crystal & case & method & remark & energy of the transition state less that on the clean surface, both relative to the gas [eV] \\
\hline
reaction Si3H8* → SiH3SiH2SiH2* + H* on Si-terminated CoSi2(111) precovered with 2.7 Me-amd per nm² & 1.49 nm² cell, Me-amd: N,N'-dimethylacetamidinate & optB88-vdW//rev-vdW-DF2 & the same calculation in rev-vdW-DF2 missed its lab check on clean surfaces' barriers; the layer has a lower arrangement that the search missed; the clean surface's cell may differ in width; the clean surface's value is doubtful & 0.43 \\